First-principles data

Calculations on an O atom (bonded to 1 Ga and 3 Zn; 3.12 Å from the defect) at an O vacancy holding one H (charge +1; as H on metal; the missing O was bonded to 1 Ga and 2 Zn; nearest metals Zn at 1.7 Å, Zn at 2.0 Å, Ga at 2.9 Å, Ga at 3.0 Å and Ga at 3.4 Å) in amorphous Ga-Zn oxide (Ga:Zn = 1:1) with r2SCAN meta-GGA (remark: such values missed their lab check; a learned potential made the glass) yield a ¹⁷O quadrupolar coupling constant C_Q of 3.14 MHz and an asymmetry parameter η of the electric field gradient tensor of 0.67.
Calculations on an O atom (bonded to 1 In, 1 Ga and 1 Zn; 3.86 Å from the defect) at interstitial H (charge -1; as a hydroxyl; nearest metals Ga at 2.3 Å, Ga at 2.6 Å, Zn at 2.6 Å, Ga at 2.7 Å and In at 2.9 Å) in amorphous InGaZnO_x (In/Ga/Zn molar ratio 3/2/1) with r2SCAN meta-GGA (remark: such values missed their lab check; a learned potential made the glass; it may ionize in a larger cell; metals trap two of the electrons, and in HSE06 such forms are almost never as stable as charge +1) yield a ¹⁷O quadrupolar coupling constant C_Q of 5.59 MHz and an asymmetry parameter η of the electric field gradient tensor of 0.40.
Calculations on an O atom (bonded to 1 In, 1 Ga and 1 Zn at 1.80 to 2.20 Å) in amorphous In-Ga-Zn oxide (In:Ga:Zn = 2:1:2) (defect-free, quenched sample 7) with r2SCAN meta-GGA (remark: such values missed their lab check; a learned potential made the glass; the sign means little, as η is near 1) yield a ¹⁷O quadrupolar coupling constant C_Q of 3.64 MHz and an asymmetry parameter η of the electric field gradient tensor of 0.95.
Calculations on an O atom (bonded to 3 In and 1 Zn; 3.99 Å from the defect) at two interstitial H from a split H2 (charge 0; as one H on metal and a hydroxyl; the metals nearest to either H are Zn at 1.6 Å, Zn at 2.4 Å, In at 2.5 Å, Zn at 2.6 Å and In at 2.7 Å) in amorphous indium zinc oxide with an atomic In:Zn ratio of 2:1 with r2SCAN meta-GGA (remark: such values missed their lab check; a learned potential made the glass) yield a ¹⁷O quadrupolar coupling constant C_Q of 1.92 MHz and an asymmetry parameter η of the electric field gradient tensor of 0.81.
Calculations on an O atom (bonded to 2 Ga and 1 Zn; 2.85 Å from the defect) at interstitial H (charge -1; as a hydroxyl; nearest metals Ga at 2.5 Å, Zn at 2.5 Å, Zn at 2.5 Å, Ga at 3.0 Å and Ga at 3.0 Å) in amorphous gallium zinc oxide with an atomic Ga:Zn ratio of 2:1 with HSE06 on r²SCAN geometries (remark: such values missed their lab check; a learned potential made the glass; metals trap two of the electrons; includes a lasting rearrangement of the glass) yield a ¹⁷O quadrupolar coupling constant C_Q of 5.14 MHz.
Calculations on an O atom (bonded to 3 In and 1 Zn; 3.97 Å from the defect) at interstitial H (charge -1; as a hydroxyl; nearest metals Zn at 2.4 Å, In at 2.7 Å, In at 2.8 Å, In at 2.8 Å and Ga at 3.4 Å) in amorphous In-Ga-Zn oxide (In:Ga:Zn = 4:2:3) with LAK on r²SCAN geometries (remark: such values missed their lab check; a learned potential made the glass; it may ionize in a larger cell; metals trap two of the electrons, and in HSE06 such forms are almost never as stable as charge +1; includes a lasting rearrangement of the glass; the sign means little, as η is near 1) yield a ¹⁷O quadrupolar coupling constant C_Q of -1.49 MHz.
With r2SCAN meta-GGA, we obtain for an O atom (bonded to 3 Ga; 3.68 Å from the defect) at an O vacancy (charge +2; the missing O was bonded to 1 In and 2 Ga; nearest metals Ga at 2.2 Å, Ga at 2.4 Å, Ga at 2.8 Å, Ga at 2.8 Å and In at 2.9 Å) in amorphous In-Ga oxide (In:Ga = 1:5) (remark: such values missed their lab check; a learned potential made the glass) a ¹⁷O quadrupolar coupling constant C_Q of 5.12 MHz and an asymmetry parameter η of the electric field gradient tensor of 0.29.
Calculations on an O atom (bonded to 3 Ga; 2.69 Å from the defect) at an O vacancy (charge +2; the missing O was bonded to 2 Ga and 1 Zn; nearest metals Zn at 2.1 Å, Ga at 2.4 Å, Ga at 2.6 Å, Ga at 2.9 Å and Ga at 3.2 Å) in amorphous gallium zinc oxide with an atomic Ga:Zn ratio of 5:1 with r2SCAN meta-GGA (remark: such values missed their lab check; a learned potential made the glass) yield a ¹⁷O quadrupolar coupling constant C_Q of 6.62 MHz and an asymmetry parameter η of the electric field gradient tensor of 0.19.